Simulation summary

- β-Si₃N₄(0001) with NH₂ and NH coverages of 6.0 and 6.0 nm⁻², etch step (*N)2SiF2 + HF(g) + MeOH(g) → (*N)SiF3 + *NH + CH3OH(g) (HF breaking the Si-N back bond, with MeOH as the proton's relay; once the site has reacted with 1 HF; the site also has a dative bond to *NH2), 1.50 nm² slab model: HSE06-D3(BJ)//r2SCAN+rVV10 (remark: the product has a lower form) calculated post-step slab gap (thin slab, incl. surface states, free of gaseous products) 4.42 eV, highest occupied energy level of the slab relative to vacuum after the reaction step and removal of any gaseous product -5.13 eV, lowest unoccupied eigenvalue of the reacted slab, referenced to the vacuum level, with no gas-phase products present -0.72 eV
- dimerized Si(100)-(2×1) with one terminal Si-Cl bond per dimer atom, etch step FNO(g) → F (held as an anion, near the surface but with no covalent bond to it) + NO (near the surface, with no covalent bond to it), with none of the surface's bonds parted, where the NO is held as a cation (the first reaction of FNO near the Si-Si back bond of (*Si)2(*SiCl)SiCl), 1.18 nm² slab model: r2SCAN+rVV10 (remark: its k-points omit Γ, so the gap may be too wide) calculated thin-slab bandgap (before the etch step, surface states included) 1.51 eV, calculated bandgap of the thin slab with surface states in the adsorbed-product configuration 0.51 eV
- Ge(111) surface with each topmost Ge atom bonded to one Br atom, etch step (*Ge)3GeBr + HF(g) → (*Ge)2GeBrF + *GeH (HF breaking the Ge-Ge back bond), 1.25 nm² slab model: HSE06-D3(BJ)//r2SCAN+rVV10 (remark: its k-points omit Γ, so the gap may be too wide) calculated thin-slab bandgap (before the etch step, surface states included) 1.68 eV, highest occupied level of the slab relative to the vacuum level before reaction -6.07 eV, lowest unoccupied level of the slab relative to the vacuum level before reaction -4.39 eV
- a-SiO₂ with a free-OH surface coverage of 1.4 groups/nm², etch step (*O)2SiF2 + HF(g) + HF(g) → (*O)SiF3 + *OH + HF(g) (HF breaking the Si-O back bond, with a second HF as the proton's relay; once the site has reacted with 1 HF), at the silicon atom that originally has 1.58 and 1.58 Å Si-F bonds and 1.59 and 1.61 Å Si-O bonds, losing the 1.59 Å bond, 1.45 nm² per cell: HSE06-D3(BJ)//r2SCAN+rVV10 (remark: one patch of a glass that a learned potential made; one site of one small amorphous model; the surface is metastable, as it has a lower form) calculated thin-slab bandgap (before the etch step, surface states included) 7.12 eV, highest occupied level of the slab relative to the vacuum level before reaction -9.14 eV, lowest unoccupied level of the slab relative to the vacuum level before reaction -2.01 eV